At the r²SCAN+rVV10 level, PbTcCl$_{6}$ (No. 12) shows a mean electron effective mass of 6.20 electron masses.
According to r²SCAN+U, CsTl2V3F12 (R-3m) has a mean electron effective mass of 9.40 electron masses.
According to r2SCAN meta-GGA, La$_{3}$UO$_{6}$Cl$_{3}$ (No. 176) has a mean electron effective mass of 8.20 electron masses.
According to r²SCAN+U, Na3Sr2UO6 (C2/m) has a mean electron effective mass of 4.00 electron masses.
According to r²SCAN+U, Mn$_{3}$SnO$_{8}$ (No. 186) has a mean electron effective mass of 1.40 electron masses.
According to r²SCAN+rVV10, HgAlSeBr (No. 156) has a mean electron effective mass of 0.34 electron masses.
According to r2SCAN meta-GGA, Li6O(AsO4)Br (F-43m) has a mean electron effective mass of 0.55 electron masses.
At the r2SCAN meta-GGA level, Mg$_{4}$As$_{2}$O (No. 139) shows a mean electron effective mass of 0.30 electron masses.
At the r2SCAN meta-GGA level, zirconyl sulphate (No. 62) shows a mean electron effective mass of 1.30 electron masses.
According to r2SCAN meta-GGA, RbBe$_{2}$InF$_{8}$ (No. 12) has a mean electron effective mass of 0.94 electron masses.
According to r2SCAN meta-GGA, ZrP2S6 (P42/m) has a mean electron effective mass of 0.92 electron masses.
At the r²SCAN+U level, Ag2MnF5 (C2/c) shows a mean electron effective mass of 9.00 electron masses.
At the r2SCAN meta-GGA level, hexagonal Ba3NdRu2O9 (P63/mmc) shows a mean electron effective mass of 1.80 electron masses.
According to r²SCAN+rVV10, Li2NpPuBr8 (P-1) has a mean electron effective mass of 17.00 electron masses.
At the r2SCAN meta-GGA level, CuGa$_{5}$S$_{8}$ (No. 5) shows a mean electron effective mass of 0.27 electron masses.
According to r²SCAN+rVV10, C$_{15}$H$_{15}$F$_{3}$O (No. 4) has a mean electron effective mass of 3.00 electron masses.